DFT results

Crystal, Space group, System, Method, Remark, Result
amorphous In-Ga-Zn oxide (In:Ga:Zn = 1:1:2), -, "O atom (bonded to 1 In and 3 Zn at 2.00 to 2.08 Å), defect-free, quenched sample 4", r2SCAN, such values missed their lab check; a learned potential made the glass, oxygen-17 quadrupolar coupling C_Q -1.07 MHz; electric field gradient asymmetry parameter 0.55
"bare silicon (001) wafer surface, 2×1 reconstructed", -, "reaction GeH3SiH3(g) → GeH3* + SiH3* (dissociative adsorption; the two halves go to opposite ends of two neighbouring dimers) at whichever two nearby dimer atoms give the lowest path (bare Si and bare Si), 2.36 nm² surface cell", r²SCAN+rVV10, -, "change in zero-point energy on adsorption, before reaction 0.01 eV"
hafnium silicate, I41/amd, As_O, r²SCAN with HSE06 band edges, a further charge may be stable; this method missed its lab check, highest thermodynamically stable charge state 5 e; lowest stable net charge -1 e
bare Mo(110), -, "reaction MoO2Cl2 → MoO2Cl* + Cl* at a full inhibitor layer of CF3COOH (bound by CF3COOH → C2OF3* + O* + ½ H2; 3.9 per nm²), 1.54 nm² cell, gas at 10 Pa", transition-state theory on rev-vdW-DF2//r²SCAN+rVV10, "not checked against measurements; the product can fall back, so it assumes a further step that takes 1 s; with estimated vibrations", "log10 of the net turnover frequency in s⁻¹ at 250 °C, neglecting competing reactions -11.1; log10 of the net turnover frequency in s⁻¹ at 400 °C, neglecting competing reactions -11.8; log10 of the net turnover frequency in s⁻¹ at 550 °C, neglecting competing reactions -12.2"
"TiN (100), bare", -, "reaction HfCpCl3 → Hf(C5H5)Cl2* + Cl* (HfCpCl3 = trichloro(cyclopentadienyl)hafnium), 1.16 nm² supercell", optB88-vdW//r²SCAN+rVV10, r2SCAN+rVV10 missed its lab check on barriers, activation barrier relative to the adsorbed state 0.49 eV; ΔETS (vs. separated reactants) -1.94 eV
"wurtzite AlN doped with 25% Sc on the cation sites, with the dopants aligned in continuous columns along the c axis", -, "stress-free conditions, Al36Sc12N48 computational cell, concerted polarization reversal of the whole cell via the layered hexagonal geometry", r²SCAN+rVV10, not checked against measurements, polarization reversal barrier 137.1 meV per formula unit; energy difference between the reversed and initial states at fixed dopant positions 0.0 meV per formula unit
"hydroxylated monoclinic ZrO2(-111), with 4.5 bridging OH per nm²", -, "C atom (in C3H7Cl2Si; bonded to 2 H and 2 C) of reacted Si(nPr)Cl3 (split into C3H7Cl2Si (on O and Zr) and Cl (on Zr)), coverage 0.75 per nm²", r²SCAN ΔSCF on r²SCAN+rVV10 geometries, "its lab check passed, but had no case like this; other products may be lower", "C 1s core-level binding energy (CLBE, from the surface's pre-adsorption vacuum level, aligned to one measured peak) 289.14 eV"
amorphous In-Ga mixed oxide with a molar In-to-Ga ratio of 1:1, -, "Ga atom (neighbours O at 1.88, 1.91, 1.91, 1.93 and 1.94 Å; nearest metal Ga at 2.92 Å), undefected host, quenched structure no. 3", r²SCAN ΔSCF, not checked against measurements; a learned potential made the glass, Ga 2p core-level shift (CLS) from the mean Ga binding energy in the pristine film -0.04 eV
hexagonal layered GaN with the atomic layers fixed flat, -, epitaxially strained to the (0001) plane of the wurtzite phase at 0% biaxial strain, LDA, not checked against measurements, unit-cell edge length a 3.153 Å; c-axis lattice constant 5.009 Å
amorphous In-Ga-Zn oxide (In:Ga:Zn = 2:1:3), -, "O atom (neighbours Zn at 1.94 Å (which has 4 O), Zn at 1.98 Å (4 O), Zn at 1.98 Å (4 O), Zn at 2.07 Å (4 O); 2.52 Å from the defect) at interstitial H (charge 0; as H on metal; nearest metals Zn at 1.7 Å, Zn at 1.8 Å, Zn at 2.1 Å, Zn at 3.5 Å and Ga at 3.5 Å)", LAK on r²SCAN geometries, a learned potential made the glass; the structure isn't a minimum in HSE06; this form is never the stable one in HSE06, l = 0 component of the spin population in the atom's PAW augmentation sphere 0.003 electrons; p component of the local spin magnetization in the PAW sphere 0.125 electrons
amorphous InGaZnO4, -, "Ga atom (bonded to 5 O; 2.67 Å from the defect) at interstitial H (charge -1; as a hydroxyl; nearest metals Zn at 2.3 Å, Ga at 2.3 Å, In at 2.6 Å, Ga at 2.7 Å and Ga at 3.2 Å)", HSE06 on r²SCAN geometries, "such values missed their lab check; a learned potential made the glass; it may ionize in a larger cell; metals trap two of the electrons, and in HSE06 such forms are almost never as stable as charge +1; includes a lasting rearrangement of the glass", gallium-71 quadrupolar coupling C_Q 22.7 MHz
dicobalt hexacarbonyl tert-butylacetylene adsorbed on bare AlN(10-10), -, "coverage 0.59 per nm², reacted: 2 of its C on 1 N, 4 of its O on 1 Al, 1 of its Co on 1 Al, rearranged, and in the adsorbate 1 C-C and 1 Co-C bonds formed", rev-vdW-DF2//r²SCAN+rVV10, not checked against measurements; other products may be lower, "energy of reactive adsorption from the gas phase, negative for exothermic adsorption -5.67 eV"